* the gas-phase dissociation AlCpH2⁻ (rearranged) → AlH2 + Cp⁻: ωB97M-V//ωB97X-D3(BJ) (remark: not checked against measurements; the ion is at best metastable) dissociation energy at 0 K 1.71 eV
* gaseous GaF3: PBE0-D3(BJ) Ga-F distance (centre to ligand) 1.715 Å, intrinsic atomic orbital charge on the central Ga 1.61 e, Bader charge on the central Ga 2.08 e
* an isolated pair of neutral Co and Ba atoms, lowest electronic state found, head-on collision, by centre-of-mass energy: scalar-relativistic CCSD(T) (remark: not checked against measurements) distance of closest approach (at 3 eV) 1.734 Å, distance of closest approach (at 10 eV) 1.530 Å, distance of closest approach (at 30 eV) 1.323 Å, distance of closest approach (at 100 eV) 1.077 Å, distance of closest approach (at 300 eV) 0.862 Å, distance of closest approach (at 1000 eV) 0.630 Å
* the gas-phase dissociative ionization e⁻ + HfF3(OH) → HfF2(OH)⁺ + F + 2 e⁻: CCSD(T)//ωB97X-D3(BJ) (remark: not checked against measurements) thermochemical threshold energy at 0 K 14.41 eV
* isolated B⁰–Fe⁰ atom pair, lowest electronic state found, head-on collision, by centre-of-mass energy: scalar-relativistic MP2 (remark: not checked against measurements; far from CCSD(T), as second order isn't enough) distance of closest approach (at 1 eV) 1.237 Å, distance of closest approach (at 3 eV) 1.199 Å, distance of closest approach (at 10 eV) 1.031 Å
* TiN (Fm-3m), Cl bound to the N vacancy, Cl next to 6 Ti and 12 N: PBEsol on rescaled r2SCAN geometries (remark: not checked against measurements; the small cell strains the interstitial, raising its energy) binding energy of interstitial Cl to the vacancy (positive if they attract, without zero-point energy) 6.71 eV, binding energy of interstitial Cl to the vacancy (positive if they attract, with zero-point energy from r2SCAN) 6.71 eV
* bond cleavage in Mo(NH)(OH)Cl2* yielding Mo(NH)(OH)Cl* and Cl* on the Mo/N-terminated (001) facet of β-phase Mo2N: rev-vdW-DF2 (remark: the program warned about an electronic state) Mo-Cl distance in the transition state (breaking bond) 2.95 Å, magnitude of the transition state's imaginary frequency (rigid slab) 118 cm-1, net Bader charge on the adsorbate in the transition state -1.40 e, zero-point correction to the forward barrier -0.03 eV
* an adatom of H on free-standing monolayer GaS: r2SCAN+rVV10 + SOC (remark: the same atoms are lower as another defect; such values missed their lab check) transition level above valence band (+1/-1) 1.80 eV, transition level below conduction band (+1/-1) 1.01 eV, transition level relative to the vacuum level (+1/-1) -4.69 eV